bare Ru(0001), reaction C3H7ClSi* → C3H7* + ClSi* at a full inhibitor layer of trichloro(propyl)silane (bound by Si(nPr)Cl3 → SiC3H7Cl* + 2 Cl*; 1.3 per nm²), 1.57 nm² cell | transition-state theory on optB88-vdW//r2SCAN+rVV10 (remark: r2SCAN+rVV10 missed its lab check on layers' densities and losses; a higher saddle may lie on the way; an unconfirmed saddle; the products may lie far above their lowest places; with estimated vibrations) | log10 of the reverse rate constant in s⁻¹ at 250 °C 9.0
bare W(110), reaction C2H5O* + H2O → EtOH + OH* at a full inhibitor layer of ethanol (bound by EtOH → C2H5O* + ½ H2; 6.7 per nm²), 1.48 nm² cell, gas at 10 Pa | transition-state theory on r2SCAN+rVV10 (remark: this method missed its lab check on layers' densities and losses) | log10 of the reverse rate constant in s⁻¹ at 250 °C 13.0 | log10 of the reaction probability at 250 °C -0.1
pristine Mo(110), reaction C3H10NSi* + H2 → C3H11NSi + H* at a full inhibitor layer of hexamethyldisilazane (bound by SiMe3(NHSiMe3) → SiC3H10N* + SiC3H9*; 1.3 per nm²), 1.54 nm² slab cell, gas phase at 10 Pa | transition-state theory on optB88-vdW//r2SCAN+rVV10 (remark: r2SCAN+rVV10 missed its lab check on layers' densities and losses; a barrierless path may exist; a higher saddle may lie on the way) | log10 of the reverse rate constant in s⁻¹ at 250 °C 7.8 | log10 of the reaction probability at 250 °C -7.8
amorphous Si₃N₄ surface with 4.3 NH₂ nm⁻² and 4.3 NH nm⁻², reaction N-H* + TiBr4 → N-TiBr3* + HBr, 1.16 nm² slab cell, gas phase at 10 Pa | transition-state theory on HSE06-D3(BJ)//r2SCAN+rVV10 (remark: r2SCAN+rVV10 missed its lab check on sticking probabilities; its edge-sharing tetrahedra may be unusually reactive; one patch of a glass that a learned potential made; the adsorbed by-product has given its proton to another atom; the saddle may be that of another motion; the slab has a lower form) | log10 of the reverse rate constant in s⁻¹ at 250 °C 6.7
a-HfO₂ (6.7 OH/nm²), reaction O-H* + Hf(NMe2)4 → O-Hf(NMe2)3* + HNMe2 (Hf(NMe2)4 = tetrakis(dimethylamido)hafnium) at a full inhibitor layer of (diethylamino)trimethylsilane (bound by SiMe3(NEt2) + H* → SiC3H9* + C4H11N; 2.5 per nm²), 1.19 nm² slab cell, gas phase at 10 Pa | transition-state theory on optB88-vdW//r2SCAN+rVV10 (remark: not checked against measurements; a surface atom is drawn up, over an unknown barrier; one patch of a glass that a learned potential made; the top may be a constrained point on the way into the layer; with estimated vibrations) | log10 of the reverse rate constant in s⁻¹ at 250 °C 4.9
a-Al₂O₃ (7.2 OH/nm²), reaction O-H* + Mo(NtBu)2(NMe2)2 → O-Mo(NtBu)2(NMe2)* + HNMe2 (Mo(NtBu)2(NMe2)2 = bis(tert-butylimido)bis(dimethylamido)molybdenum) at a full inhibitor layer of bis(dimethylamino)dimethylsilane (bound by SiMe2(NMe2)2 + H* → SiC4H12N* + C2H7N; 1.8 per nm²), less one molecule per cell,, 1.11 nm² slab cell, gas phase at 10 Pa | transition-state theory on optB88-vdW//r2SCAN+rVV10 (remark: not checked against measurements; from a constrained structure, not a true saddle; one patch of a glass that a learned potential made; the slab has a lower form; the top may be a constrained point on the way into the layer; with estimated vibrations) | log10 of the reverse rate constant in s⁻¹ at 250 °C 6.7 | log10 of the reaction probability at 250 °C -1.4
bare TiN(100), reaction MoO2Cl2 → MoO2Cl* + Cl* at a full inhibitor layer of butanal (bound by butanal → C4H7O* + ½ H2; 5.6 per nm²), 1.78 nm² cell, gas at 10 Pa | transition-state theory on optB88-vdW//r2SCAN+rVV10 (remark: not checked against measurements; from a constrained structure, not a true saddle; the top may be a constrained point on the way into the layer; with estimated vibrations) | log10 of the reverse rate constant in s⁻¹ at 400 °C 4.7
amorphous SiO2 with 4.1 OH per nm², reaction O-H* + TiBr4 → O-TiBr3* + HBr, 1.45 nm² cell, gas at 10 Pa | transition-state theory on r2SCAN+rVV10 (remark: this method missed its lab check on sticking probabilities; a higher saddle may lie on the way; a lower path may exist; one patch of a glass that a learned potential made; the slab has a lower form) | log10 of the reverse rate constant in s⁻¹ at 250 °C 10.4 | log10 of the reaction probability at 250 °C -2.7
pristine Cu(111), reaction C4H10O3P* + H2 → BuPO3H2 + H* at a full inhibitor layer of butylphosphonic acid (bound by BuPO3H2 → PC4H10O3* + ½ H2; 5.4 per nm²), 1.48 nm² slab cell, gas phase at 10 Pa | transition-state theory on r2SCAN+rVV10 (remark: this method missed its lab check on layers' densities and losses; the saddle may be that of another motion; the top comes before the co-reactant splits) | log10 of the reverse rate constant in s⁻¹ at 250 °C 2.0 | log10 of the reaction probability at 250 °C -12.0